First-principles data

When Ba on Al's site in alpha-Al2O3 (R-3c) is calculated with hybrid DFT (HSE06), the distance from the Ba atom to its nearest neighbour, O (charge -1) is 2.20 Å and the displacement of the Ba atom from the lattice site (charge -1) is 0.60 Å.
When Ba replacing Ta (BaTa) in B-tantalum pentoxide is calculated with DD-RSH-CAM (remark: this charge state isn't settled), the distance from the Ba atom to its nearest neighbour, O (charge +1) is 2.46 Å, the displacement of the Ba atom from the lattice site (charge +1) is 0.97 Å, the distance from the Ba atom to its nearest neighbour, O (charge 0) is 2.41 Å, the displacement of the Ba atom from the lattice site (charge 0) is 0.97 Å, the distance from the Ba atom to its nearest neighbour, O (charge -3) is 2.37 Å and the displacement of the Ba atom from the lattice site (charge -3) is 0.52 Å.
We ran DD-RSH-CAM on Ba replacing Ti (BaTi) in rutile titanium dioxide and found that its distance from the Ba atom to its nearest neighbour, O (charge 0) is 2.37 Å, its displacement of the Ba atom from the lattice site (charge 0) is 0.61 Å, its distance from the Ba atom to its nearest neighbour, O (charge -2) is 2.34 Å and its displacement of the Ba atom from the lattice site (charge -2) is 0.28 Å.
We ran DFT (r2SCAN) on Ba on Hf's site in monoclinic HfO2 (P21/c) (remark: this charge state isn't settled) and found that its distance from the Ba atom to its nearest neighbour, O (charge -1) is 2.36 Å and its displacement of the Ba atom from the lattice site (charge -1) is 0.41 Å.
We ran DD-RSH-CAM on Ba on In's site in ZnInGaO4 (R3m) and found that its distance from the Ba atom to its nearest neighbour, O (charge +1) is 2.39 Å, its displacement of the Ba atom from the lattice site (charge +1) is 0.76 Å, its distance from the Ba atom to its nearest neighbour, O (charge 0) is 2.46 Å, its displacement of the Ba atom from the lattice site (charge 0) is 0.33 Å, its distance from the Ba atom to its nearest neighbour, O (charge -1) is 2.47 Å and its displacement of the Ba atom from the lattice site (charge -1) is 0.33 Å.
We ran DD-RSH-CAM on Ba on Sn's site in rutile SnO2 (P42/mnm) and found that its distance from the Ba atom to its nearest neighbour, O (charge +2) is 2.28 Å, its displacement of the Ba atom from the lattice site (charge +2) is 0.65 Å, its distance from the Ba atom to its nearest neighbour, O (charge 0) is 2.37 Å, its displacement of the Ba atom from the lattice site (charge 0) is 0.37 Å, its distance from the Ba atom to its nearest neighbour, O (charge -1) is 2.36 Å and its displacement of the Ba atom from the lattice site (charge -1) is 0.39 Å.
We ran hybrid DFT (HSE06) on Ba replacing Mg (BaMg) in magnesium aluminate spinel (Fd-3m, cubic) and found that its distance from the Ba atom to its nearest neighbour, O (charge +2) is 2.33 Å, its displacement of the Ba atom from the lattice site (charge +2) is 0.60 Å, its distance from the Ba atom to its nearest neighbour, O (charge +1) is 2.17 Å, its displacement of the Ba atom from the lattice site (charge +1) is 0.17 Å, its distance from the Ba atom to its nearest neighbour, O (charge 0) is 2.24 Å and its displacement of the Ba atom from the lattice site (charge 0) is 0.01 Å.